According to HSE06, the Ti_In-N_O associate in bixbyite In2O3 (Ia-3) (minimum-energy configuration at every charge state) (remark: the supercell may bias an open shell's anisotropy; not checked against measurements) has a minimum principal component of the elastic dipole tensor, charge state +3, Fermi level at the valence band maximum (positive for expansion) of 1.2 eV, an intermediate principal component of the defect elastic dipole in charge state +3, Fermi energy at the valence-band maximum, positive for a defect that expands the host of 3.3 eV and a largest eigenvalue of the defect force-dipole tensor at charge +3, with the Fermi level at the valence band edge (positive when the defect expands the lattice) of 7.3 eV.

According to r2SCAN, a Ga atom (bonded to 5 O; to 4 O without the defect; 2.51 Å from the defect) at interstitial H (charge +1; as a hydroxyl; nearest metals Ga at 2.5 Å, Ga at 2.5 Å, Zn at 2.9 Å, In at 3.0 Å and In at 4.0 Å) in amorphous In-Ga-Zn oxide (In:Ga:Zn = 1:2:1) (remark: not checked against measurements; a learned potential made the glass; includes a lasting rearrangement of the glass; without the cell's charged background, about 0.2 eV higher per unit of positive charge; with the core hole its sign may differ) has a Ga 1s BE shift (initial state only) vs. mean Ga BE of the defect-free film of 0.43 eV and a Ga 1s BE shift (initial state only, same atom, defective minus pristine) of 0.22 eV.

According to PBEsol ΔSCF on r2SCAN+rVV10 geometries, a surface Ru atom (bonded to 9 Ru, and to C of the adsorbate; level with the adsorbate-free surface's top heavy atom; one of 9 alike) beside the adsorbed product of the step AlMe2* → AlMe* + Me* (earlier: AlMe3 monomer dissociates at its bond to Me) on clean (0001) surface of ruthenium (at a coverage of 0.99/nm²) (remark: its lab check passed, but had no case like this; one Me had left the Al atom beforehand, which the equation doesn't show; the product may have lower forms) has a Ru 3d5/2 core-level binding energy relative to EF (calibrated against one experimental peak) of 279.82 eV and a Ru 3d5/2 BE shift from the substrate signal of -0.17 eV.

At the rev-vdW-DF2 level, the reaction Si3H8* → SiH3SiH2SiH2* + H* on Ni-terminated δ-Ni2Si(100) (axes b < a < c) precovered with 5.7 CO per nm² (supercell area of 1.05 nm²) (remark: not checked against measurements; the layer rearranges into a higher form than its reference, and a lower one may exist; it may split as it lands) shows a surface reaction energy ΔE, each adsorbate in its own cell of -0.37 eV.

At the r2SCAN on HSE06 geometries level, the N_O-Al_Ti associate in anatase (O2Ti) (charge +1, spin 1/2, about Cs symmetry, nucleus: O with 3 Ti at 1.92 to 1.99 Å, 3.68 Å from the atom with the most spin, mean of 2 alike) (remark: in a test radical the isotropic part was over 25% off the all-electron value) shows a ¹⁷O isotropic hyperfine coupling constant of -2.74 MHz and a uniaxial hyperfine constant b of the oxygen-17 nucleus (A∥ = a + 2b) of -1.18 MHz.

According to PBEsol on r2SCAN geometries, Sb in solid solution in orthorhombic RhSi (Pnma) (chemical potentials bounded by the elemental phases or spontaneous vacancy formation, competing compounds not considered) (remark: not checked against measurements) has an equilibrium activation energy for diffusion by the interstitial mechanism, relative to its most stable site (Rh-rich limit) of 6.61 eV and an equilibrium activation energy for diffusion by the interstitial mechanism, relative to its most stable site (Si-rich limit) of 4.84 eV.

According to B2GP-PLYP-D3(BJ)//ωB97X-D3(BJ), gaseous CoCp(py)⁺ (quartet, cation of: (cyclopentadienyl)(pyridine)cobalt) (remark: the doublet is spin-contaminated, so the true gap may differ much) has an electronic energy difference E(doublet) − E(quartet) of 0.64 eV.

According to r2SCAN+rVV10 on r2SCAN geometries, an additional Sc atom in organosilicate glass (SiCOH) containing one CH3 group for every three Si (+1 charge state, Fermi level at the middle of the gap, averaged over supercells using the most stable site in each) (remark: not checked against measurements; the glass is a bond-switching model) has a solution energy relative to bulk Sc of -0.57 eV and an E_sol vs. isolated Sc atom of -4.77 eV.

According to rev-vdW-DF2, Rh(CH2CHCH2)(CO)2 adsorbed on NH-precovered Rh(111) with 6.0 NH per nm² (supercell area of 1.01 nm²) (remark: the layer rearranges into a higher form than its reference, and a lower one may exist) has a d_min(Rh_ads-Rh_surf) of 2.62 Å, a closest C(ads)–Rh(surf) contact of 1.94 Å, a longest Rh-C bond length in the adsorbate of 2.19 Å, a length of the longest C-C bond within the adsorbed species of 1.42 Å and an adsorbate C–O bond length of 1.19 Å.

According to HSE06 (relaxed in HSE06), an O vacancy holding one H in amorphous In-Nb oxide (In:Nb = 5:1) (remark: a learned potential made the glass; not checked against measurements; leaves out levels buried in the valence band; some of its traps are shallow in r2SCAN, and may ionise in a larger cell) has a standard deviation across sites of the occupied Kohn–Sham defect state energy, in the -1 charge state of 0.30 eV.

At the RPBE + harmonic transition-state theory on rescaled r2SCAN geometries and vibrations level, an additional Cl atom in a-W2C (without quantum tunnelling, averaged across cells) (remark: not checked against measurements; the glass itself settled at a saddle, which makes this unsure; a most stable site has a host atom moved to another place, and a lower one may have been missed; mostly host atoms move at a saddle, so the prefactor is poor; a site's energy may be too low, if the glass itself settled; for H in metallic glasses such barriers are mostly above the measured ones; a learned potential made the glass; may be off by several orders of magnitude) shows a log₁₀[D(25 °C)/(m²/s)] of -66.1, a log₁₀[D(100 °C)/(m²/s)] of -54.2 and a log₁₀[D(400 °C)/(m²/s)] of -33.1.

According to HSE06, the Cl_O defect in monoclinic O2Zr (P21/c) (at the O site with 3 Zr neighbors (average distance 2.09 Å), spin moment 0 μB in the +3 charge state and 1 μB in the +2 charge state, with the +2 charge state in a metastable structure) (remark: it has rearranged away from the named sites; the same atoms are lower as another defect; one charge is never the lowest (negative U); such values missed their lab check) has a reorganisation energy λ for q = +2, starting at the q = +3 equilibrium geometry of 3.51 eV.